First-principles data

[DFT-HSE06] In2STe2 in Fdd2, #43, V_In[0], simulation box of 30 atoms: theoretical largest E_g near the Fermi energy = 1.198 eV, theoretical energy gap between occupied and unoccupied states = 1.198 eV, total magnetization of the cell = 1 Bohr magnetons, largest local spin magnetic moment μ_spin = 0.322 Bohr magnetons
[vdW-DF-cx] NaAuSe2 in P21/c, (010) surface, 12.5 Å film: ionization energy = 4.79 eV
[DFT (LDA)] Si8C7Ge in F-43m, neutral C interstitial, 64-atom cell (remark: doubtful: the moment doesn't fit the electron count, so bands are partly filled on this k-mesh): theoretical energy gap between occupied and unoccupied states = 0.000 eV
[DFT-r2SCAN] Sc2InAlN4 in P4/mmm, #123, Sc_Al[0], simulation box of 32 atoms: mean radial displacement of the defect's first coordination shell (positive outward) = 0.077 Å, maximum atomic displacement in the host lattice = 0.110 Å
[DFT-r2SCAN] FeCo2Ni in P4mm, #99, (110) surface plane, 7.0 Å thick film: mean density of states in a window of roughly ±0.2 eV centred on E_F = 0.815 states/eV per atom, degree of spin polarisation around E_F = -65.14 %, largest local spin magnetic moment μ_spin = 3.100 Bohr magnetons
[rVV10] 1T-TaS2 in P-3m1, Cr substituting for Ta, 25% Cr: mean density of states in a window of roughly ±0.4 eV centred on E_F = 0.367 states/eV per atom, degree of spin polarisation around E_F = -13.00 %, total magnetization of the cell = 2.458 Bohr magnetons, largest local spin magnetic moment μ_spin = 2.460 Bohr magnetons
[DFT-PBEsol] ScZnIn in P6_3mc, #186, (11-20) surface plane, 4.5 Å thick film: surface energy γ = 1.25 J m-2
[DFT-HSE06] FrRuF6 in R-3m, #166, (11-20) surface plane, 12.2 Å thick film: surface energy γ = 0.07 J m-2
[DFT-r2SCAN] Sc2Ir3Ga in P-3m1, #164, (10-10) surface plane, 7.6 Å thick film: work function φ = 4.02 eV
[DFT-PBEsol] PdGaF6 in P-1, #2: min. optical phonon freq. at Γ (imag. as negative) = 126.3 1/cm
[DFT (LDA)] MgHfAs2, thin (11-20)-oriented layer, slab thickness of about 8 Å, indexed in the ordered cell, As atoms nearest the surface replaced with Bi: work function φ = 4.45 eV
[DFT-r2SCAN] Mg3Y3Rh2Zn in P31m, #157: lattice constant a = 7.456 Å, length of lattice vector c = 3.949 Å
[MACE-MPA-0 (machine-learned potential)] Fe2PdNi in I4/mmm, #139: elastic tensor component C44 = 96.50 GPa, Poisson's ratio from the Hill-averaged bulk and shear moduli = 0.314
[DFT-PBEsol] RuIrCo4 in Amm2, #38, (010) surface plane, 3.9 Å thick film: surface energy γ = 3.13 J m-2
[vdW-DF3-opt2] MAX-phase Ta2GaC, Zn_Ta, 1 out of 16: mean density of states in a window of roughly ±0.4 eV centred on E_F = 0.335 states/eV per atom
[vdW-DF3-opt2] BaSnNb2O8 in C2/m, #12, (100) surface plane, 13.5 Å thick film: ionization energy = 6.17 eV
[DFT-HSE06] Fe12B5Si in Immm: mean density of states in a window of roughly ±0.4 eV centred on E_F = 0.278 states/eV per atom, degree of spin polarisation around E_F = -21.53 %, largest local spin magnetic moment μ_spin = 2.933 Bohr magnetons
[HSE12] AlB3N3As in Pm, #6, C_N (site 3 of 3), 1 out of 12: mean density of states in a window of roughly ±0.4 eV centred on E_F = 0.078 states/eV per atom
[r2SCANh] HfTi2VO8 in Cm, #8, S_O (site 2 of 8), 1 out of 32: theoretical energy gap between occupied and unoccupied states = 2.086 eV, total magnetization of the cell = 4 Bohr magnetons, largest local spin magnetic moment μ_spin = 0.820 Bohr magnetons
[PBEsol+SOC] PtNiF2 in R-3m, #166: magnetization M = 0.50 μB per atom
[DFT (LDA)] Mg4CdZnS6 in P2/m, #10, Ag_Cd, 1 out of 4: theoretical largest E_g near the Fermi energy = 0.827 eV, theoretical energy gap between occupied and unoccupied states = 0.000 eV
[SevenNet-l3i5 (machine-learned potential)] NiSn2 in Fm-3m, #225: G_VRH = 17.93 GPa, Hill-averaged Young's modulus = 49.87 GPa, elastic tensor component C11 = 117.4 GPa, elastic tensor component C12 = 55.64 GPa, elastic tensor component C44 = 12.26 GPa, Poisson's ratio from the Hill-averaged bulk and shear moduli = 0.391
[vdW-DF] Mg2Si in P4/nmm, neutral Mg-on-Si antisite, 24-atom cell, Mg-rich (remark: doubtful: it includes the strain energy of another functional's geometry): E_f = 1.43 eV
[DFT-r2SCAN] MgCd3S2Se2 in R3m, #160, Na_Mg, 1 out of 4: lattice constant a = 4.212 Å, length of lattice vector c = 41.69 Å, mean dopant-site bond length (CN = 4) = 2.692 Å, volume change per atom = 1.053 %
[r2SCAN+rVV10] disodium chromate in I-42m, #121 (remark: doubtful): hole effective mass m_h* harmonically averaged over directions = 8.714 m₀
[DFT-r2SCAN] orthorhombic ruthenium diboride, O_B, 1 out of 16: substitution energy E_sub = 0.48 eV
[optPBE-vdW] Hg2Zn6S5Se3 in R3m, #160, Se_S[0] (site 1 of 5), simulation box of 48 atoms: theoretical energy gap between occupied and unoccupied states = 0.054 eV
[DFT-PBEsol] Hf2ZrTiO8 in P-42m, #111, Hf_i[0], 24 atoms per supercell, pure elements as reference: E_f = 2.44 eV
[PET-OMAD-S (machine-learned potential)] Hf2Te in C2/m, #12: heat of formation = -0.55 eV/atom
[r2SCAN+rVV10] NbW3CN3 in P-6m2, #187, Mo_W, 1 out of 9: mean density of states in a window of roughly ±0.4 eV centred on E_F = 0.337 states/eV per atom
[HSEsol] YCuSi3 in P2/m, #10, (110) surface plane, 8.4 Å thick film: work function φ = 4.04 eV
[MS-PBEl] Hf2VS4Te2 in C2/m (remark: doubtful: the run may have ended in a false, metastable or unconverged electronic or spin state): magnetization M = 0.00 μB per atom